Calculated properties

Within r²SCAN-D4//ωB97X-D3(BJ), the dipolar dissociation (DD) channel e⁻ + RhCl(NH2) → Cl⁻ + [Rh(NH2)]⁺ + e⁻ (gas phase) (remark: not checked against measurements; a ground state's spin is unsure) is found to have a thermochemical threshold at 0 K of 7.44 eV. the reaction ZrH2F(g) + e⁻ → ZrHF⁺(g) + H(g) + 2e⁻ was studied in CCSD(T)//ωB97X-D3(BJ) (remark: not checked against measurements), where its thermochemical threshold at 0 K equals 10.24 eV. Within B2GP-PLYP-D3(BJ)//ωB97X-D3(BJ), the gas-phase dissociative electron attachment e⁻ + Rh(allyl)(CO)3 → Rh(allyl)(CO)2⁻ + CO (remark: not checked against measurements) is found to have a thermochemical threshold at 0 K of 0.16 eV. Within PBE0-D3(BJ)//ωB97X-D3(BJ), the electron-induced fragmentation of a free Se(NH2) molecule into a singly charged selenium cation, neutral NH2 and 2 outgoing electrons (remark: not checked against measurements) is found to have a thermochemical threshold at 0 K of 12.52 eV. Within B2GP-PLYP-D3(BJ)//ωB97X-D3(BJ), the dipolar dissociation (DD) channel e⁻ + SiOF(OH) → F⁻ + [SiO(OH)]⁺ + e⁻ (gas phase) (remark: not checked against measurements) is found to have a thermochemical threshold at 0 K of 11.99 eV. Within B2GP-PLYP-D3(BJ)//ωB97X-D3(BJ), the gas-phase dissociative electron attachment e⁻ + AlH2(NHtBu) → AlH2⁻ + NHtBu (remark: not checked against measurements) is found to have a thermochemical threshold at 0 K of 3.45 eV. Within r²SCAN-D4//ωB97X-D3(BJ), the gas-phase dissociative ionization e⁻ + CuF(dmap) → Cu(dmap) + F⁺ + 2 e⁻ (dmap: 1-dimethylamino-2-propoxo) (remark: not checked against measurements; the double hybrid and the other functionals disagree) is found to have a thermochemical threshold at 0 K of 22.41 eV. the gas-phase dissociative electron attachment e⁻ + (CH2SiCl2)2 → C2H3Cl4Si2⁻ (SMILES Cl[Si]1(Cl)[CH][Si](Cl)(Cl)C1) + H (parent molecule: 1,1,3,3-tetrachloro-1,3-disilacyclobutane) was studied in CCSD(T)//ωB97X-D3(BJ) (remark: not checked against measurements), where its thermochemical threshold at 0 K equals 0.92 eV. Within B2GP-PLYP-D3(BJ)//ωB97X-D3(BJ), the gas-phase dissociative electron attachment e⁻ + Si(OMe)3(OPh) → Si(OMe)3 + OPh⁻ (remark: not checked against measurements) is found to have a thermochemical threshold at 0 K of 2.35 eV. the formation of neutral F and a weakly bound [SiF3(thf)]⁻ fragment cluster by DEA to SiF4(thf) in the gas phase (thf: tetrahydrofuran) was studied in ωB97M-V//ωB97X-D3(BJ) (remark: not checked against measurements), where its thermochemical threshold at 0 K equals 4.39 eV. Within r²SCAN-D4//ωB97X-D3(BJ), the gas-phase dissociative ionization e⁻ + InCl2(NMe3) → InCl(NMe3) + Cl⁺ + 2 e⁻ (remark: not checked against measurements) is found to have a thermochemical threshold at 0 K of 15.60 eV. Within PBE0-D3(BJ)//ωB97X-D3(BJ), the gas-phase dissociative electron attachment e⁻ + BrF4 → BrF3⁻ + F (remark: not checked against measurements) is found to have a thermochemical threshold at 0 K of -2.12 eV. Within PBE0-D3(BJ)//ωB97X-D3(BJ), the reaction SiF2BrI(g) + e⁻ → SiF2Br⁺(g) + I(g) + 2e⁻ (remark: not checked against measurements) is found to have a thermochemical threshold at 0 K of 11.70 eV. Within CCSD(T)//ωB97X-D3(BJ), the dipolar dissociation (DD) channel e⁻ + RhBr3 → Br⁻ + [RhBr2]⁺ + e⁻ (gas phase) (remark: not checked against measurements; a ground state's spin is unsure) is found to have a thermochemical threshold at 0 K of 8.08 eV. Within CCSD(T)//ωB97X-D3(BJ), the dissociative attachment process e + TeO2Br → Br + TeO2⁻ in the gas phase (remark: not checked against measurements) is found to have a thermochemical threshold at 0 K of -1.56 eV. the gas-phase ion-pair formation e⁻ + Ti(MeCp)F3 → TiF3⁻ + MeCp⁺ + e⁻ was studied in ωB97M-V//ωB97X-D3(BJ) (remark: not checked against measurements; a ground state's spin is unsure), where its thermochemical threshold at 0 K equals 9.94 eV.